Calculated properties

According to HSE06 on r²SCAN geometries, a Zn atom (bonded to 4 O; 3.44 Å from the defect) at interstitial H (charge +1; as a hydroxyl; nearest metals Zn at 2.4 Å, Zn at 2.4 Å, Zn at 2.5 Å, In at 2.7 Å and Zn at 2.7 Å) in amorphous In-Zn oxide (In:Zn = 1:5) (remark: such values missed their lab check; a learned potential made the glass) has a ⁶⁷Zn NQCC (C_Q) of -15.6 MHz.
According to r²SCAN, an In atom (with a share of the trapped electrons; neighbours O at 2.16, 2.24, 2.28, 2.31 and 2.34 Å; nearest metal In at 3.15 Å; 1.87 Å from the defect) at an O vacancy (charge 0; the missing O was bonded to 4 In; nearest metals In at 1.8 Å, In at 1.9 Å, In at 1.9 Å, In at 3.6 Å and In at 3.7 Å) in amorphous In-Ga-Zn oxide (In:Ga:Zn = 5:1:3) (remark: not checked against measurements; a learned potential made the glass; with the core hole its sign may differ) has an initial-state ΔBE(In 1s) vs. the In mean in the defect-free film of 0.44 eV and an initial-state ΔBE(In 1s) vs. the same atom without the defect of 0.51 eV.
At the r²SCAN+rVV10 level, the reaction Ge-O-H* + ZrCl4 → Ge-O-ZrCl3* + HCl (next cycle's ligand exchange; following O-H* + GeCl4 → O-GeCl3* + HCl and then O-GeCl3* + H2O → O-GeCl2(OH)* + HCl and then O-GeCl2(OH)* + H2O → O-GeCl(OH)2* + HCl and then O-GeCl(OH)2* + H2O → O-Ge(OH)3* + HCl; the grafted Ge is bonded to one O of the surface) on α-cristobalite SiO$_2$(101) slab with 4.9 single Si–OH groups per square nanometer of surface (1.63 nm² cell) (remark: this method missed its lab check on barriers; a lower path may exist) shows an intrinsic activation energy (adsorbed state to transition state) of 1.01 eV, a TS energy relative to isolated reactants of -0.56 eV, a transition-state energy relative to the adsorbed products of 0.23 eV and an effective barrier with desorption included (largest climb from any state to a later one along the reaction path) of 1.32 eV.
According to HSE06 on r²SCAN geometries, a Ga atom (bonded to 4 O; 3.88 Å from the defect) at interstitial H (charge -1; as H on metal; nearest metals Ga at 1.6 Å, Zn at 1.9 Å, Ga at 3.0 Å, Ga at 3.3 Å and Ga at 3.6 Å) in amorphous GaZnO_x (Ga/Zn = 2/1) (remark: such values missed their lab check; a learned potential made the glass; usually not the lowest form at this charge; includes a lasting rearrangement of the glass) has a C_Q (e²qQ/h) of ⁷¹Ga of 17.8 MHz.
According to PBEsol on r²SCAN geometries, the point defect Sc$_\text{i}$ in WN (Pm$\bar{3}$m) (remark: not checked against measurements) has an E$_{sol}$(Sc) vs. bulk Sc of -2.81 eV.
According to HSE06 on r²SCAN geometries, an O atom (bonded to 1 In and 2 Ga; 3.24 Å from the defect) at an O vacancy (charge 0; the missing O was bonded to 2 Ga and 1 Zn; nearest metals Ga at 1.6 Å, Ga at 1.7 Å, Zn at 2.7 Å, Ga at 3.4 Å and Zn at 3.5 Å) in amorphous In-Ga-Zn oxide (In:Ga:Zn = 2:3:1) (remark: such values missed their lab check; a learned potential made the glass) has a NQCC C_Q for ¹⁷O of 4.36 MHz.
According to HSE06 (partly with r²SCAN force constants) + T-matrix and Boltzmann transport, the point defect Cr$_\text{Al}$ in wurtzite AlN (P6$_3$mc) (charge -1, 4 unpaired electrons, no free-carrier scattering, 1e20 defects/cm³, averaged over directions) (remark: the same calculation in r2SCAN missed its lab check on dopants that give free carriers; leaves out scattering by the defect's spin or reorientation) has a LTC at 300 K with the defect modelled solely by its mass difference ΔM of 240 W/mK.
At the HSE06 ΔSCF on r²SCAN geometries level, the Be$_\text{B}$–H$_\text{i}$ complex in h-BN (at the measured lattice, charge 0, atom: N with 2 B at 1.40 to 1.41 Å and 1 Be at 1.54 Å, 1.5 Å from the defect) (remark: such values missed their lab check) shows a N 1s BE shift vs. pristine crystal of -1.41 eV.
At the r²SCAN+rVV10 level, HfO$_2$ (polar orthorhombic, No. 29) doped with La and P on 3.12% and 3.12% of the cation sites respectively (stress-free, one quasi-random Hf30LaPO64 cell, uniform polarization reversal with the polar and spacer layers swapping roles) shows a mean anion displacement between the two polarization states, relative to the cations of 0.509 angstrom and a path-averaged effective charge of an anion of -1.91 e.
According to optB88-vdW//rev-vdW-DF2, PF2 adsorbed on Mo/Si-terminated tetragonal MoSi2(110) (remark: the same calculation in rev-vdW-DF2 missed its lab check; some starts fell apart, so it may be short-lived) has a ΔE$_f$ (vs. HF(g), PH$_3$(g), H$_2$(g)) of -1.90 eV.
According to PBEsol, the band of the Si-O stretch of O bonded to Hf and Si (mixed with the symmetric Hf-O stretch of O bonded to Hf and Si; the higher in wavenumber of 2 such; one mode per cell) at the reacting site after the step O-H* + O-HfCl3* → (O)2HfCl2* + HCl (earlier: HfCl4 binds at O-H and loses Cl as HCl) on (2×1)-reconstructed Si(100) surface with each dimer capped by one OH and one H and all OH on the same side of the row (1.2 nm² cell) (remark: the product may have lower forms) has a mean length of the bonds involved in the stretch of 1.681 angstrom.
At the LAK with a full core hole on r²SCAN geometries level, the mean spectrum of 8 random O atoms in amorphous GaZnO_x (Ga/Zn = 5/1) (defect-free, quenched sample 6, 1 eV broadening, energy scale calibrated to ZnO's measured peak) (remark: not checked against measurements; a learned potential made the glass) shows a σ$_{peak}$ of the O K-edge absorption (single peak) of 1.09 Mb.
At the HSE06 at r²SCAN's lattice level, the Be$_\text{Si}$–P$_\text{Si}$ complex in 4H-SiC (4H polytype, charge 0, C1 symmetry, local vibrational mode: the highest of 3, mostly of atoms other than the defect's P and Be, in a phonon gap) (remark: its lab check passed, but had no case like this) shows a harmonic wavenumber of 725 cm-1.
At the r²SCAN+rVV10 level, a C atom (bonded to 2 O and C) of intact adsorbed acetic acid on bare amorphous Al2O3 (coverage 0.90 per nm²) (remark: one small patch, and a learned potential made the glass; at best metastable, as a reacted form is lower) shows a shortest C-O bond distance of 1.26 angstrom, a largest bond length d(C–O) of 1.29 angstrom, a d_C-C of 1.48 angstrom and a vertical position with respect to the top non-H surface atom prior to adsorption of 1.1 angstrom.
According to PBE0-D3(BJ)//ωB97X-D3(BJ), gaseous TaO(OH)(OtBu)2 (name: bis(tert-butoxo)(hydroxo)oxotantalum) (remark: not checked against measurements; the ion is at best metastable) has an adiabatic electron affinity (optimised anion fragmented but still loosely held together) of 0.03 eV and an E(neutral) − E(anion) at the optimised anion geometry (weakly bound fragments) of 3.55 eV.
According to HSE06 on r²SCAN geometries, an O atom (bonded to 4 In; 3.18 Å from the defect) at interstitial H (charge -1; as a hydroxyl; nearest metals In at 2.5 Å, In at 2.6 Å, In at 2.7 Å, Ga at 2.8 Å and Ga at 3.1 Å) in amorphous InGaO_x (In/Ga = 2/1) (remark: such values missed their lab check; a learned potential made the glass; metals trap two of the electrons, and in HSE06 such forms are almost never as stable as charge +1; includes a lasting rearrangement of the glass) has a NQCC C_Q for ¹⁷O of 2.37 MHz.
At the r²SCAN level, an O atom (bonded to 1 In and 2 Zn at 1.94 to 2.15 Å) in amorphous In-Ga-Zn-O (In:Ga:Zn = 5:1:6) (defect-free, quenched sample 7) (remark: such values missed their lab check; a learned potential made the glass) shows a NQCC C_Q for ¹⁷O of -3.35 MHz and an asymmetry η$_Q$ of the quadrupole coupling tensor of 0.64.
According to ωB97M-V with measured sublimation enthalpies and rev-vdW-DF2's formation energy of the solid, the reaction 5 MoF5(g) + 34/3 SiH3CH3(g) → Mo5Si3(s) + 25/3 SiF3CH3(g) + 31/2 H2(g) + 3 CH4(g) (remark: this method missed its lab check) has an enthalpy of reaction at 298 K of -42.92 eV.
According to ωB97M-V/C-PCM//B3LYP-D4, the aqueous cleavage of the Hf-O bond of Hf(OH)$_3$-OZr(OH)$_3$ (a cluster model of doped or mixed HfO$_2$) by H$_3$PO$_4$ (3 further explicit waters, etchant at 1 mol/L, an alternative to the lowest path found, a path on which the metal first binds the new group) (remark: this method missed its lab check; a structure keeps a stray imaginary mode; the metal has fewer neighbors than in many solids, so may react far more easily than its film; the metal may hold too few waters; ωB97M-V's barriers on metals are below measured ones; forms with a further bridge, which can be much lower, were left out) has a Δ‡G at 25 °C (greatest increase from the reactants or any preceding local minimum) of 75.7 kJ mol⁻¹.
According to optB88-vdW//rev-vdW-DF2, the (CH3)2NNH2* → CH3N(CH2)NH2* + H* step on the (0001) facet of Ru precovered with 1.3 DMPD per nm² (1.59 nm² cell, dmpd: 2,4-dimethylpentadienyl) (remark: the same calculation in rev-vdW-DF2 missed its lab check on clean surfaces' barriers; the clean surface's cell may differ in width) has a transition-state energy relative to that on the clean surface, both referenced to the gas phase of 0.33 eV.
According to HSE06, interstitial O near the interface of SiO2 on the polar faces of 4H-SiC (model 3) (1.0 Å into the amorphous SiO2 from interface 1, the Si face, (0001), of 4H-SiC against SiO2, bonded to 2 Si at charge 0, bonded to 2 Si at charge -2) (remark: one site in one model; shallow levels aren't counted; the defect moves or rebonds away from this site) has an energetically favored charge state across the whole 4H-SiC bandgap of 0.00 e.
According to PBEsol on r²SCAN geometries, one impact of a neutral 50 eV Ar atom on rearranged amorphous Si$_3$N$_4$ with NH$_2$ and NH groups (incident at 55° from the normal, on a line that passes 1.34 Å from H 2.4 Å below the top and 1.36 Å from N 3.0 Å below the top, slab at 0 K, at the moment of the greatest force on the projectile) (remark: not checked against measurements; one trajectory, not a mean; a learned potential made the glass) has a potential energy referenced to the undisturbed surface and a distant projectile of 20.95 eV.
At the DD-r²SCAN level, the F$_\text{O}$–Nb$_\text{Hf}$ complex in monoclinic HfO$_2$ (P2$_1$/c) (in its lowest form at each charge) (remark: not checked against measurements) shows a trap level E$_t$ − E$_v$ (1+/0) of 4.48 eV, a shift per unit pressure of the (+1/0) defect level measured from the valence band edge, E$_T$ − E$_V$ of 28 meV/GPa and a d(E$_C$ − E$_T$)/dp, +1/0 level of -20 meV/GPa.
At the RPBE + transition-state theory with a kT/h prefactor level, a Si dangling bond (backed by two Si and one Ge, a centre of the Pb family) near the interface of SiO2 on Si0.5Ge0.5(001) strained to Si (0.9 Å into the Si0.5Ge0.5 from interface 1, total charge 0, reaction: Si-H + H′2 → Si-H′ + HH′) (remark: one path at one site in one model; the products have a lower arrangement; the same calculation in HSE06 missed its lab check) shows a zero-point-corrected log10 of the reverse reaction rate in s⁻¹ at 125 °C of -15.2 and a zero-point-corrected log10 of the reverse reaction rate in s⁻¹ at 400 °C of -3.5.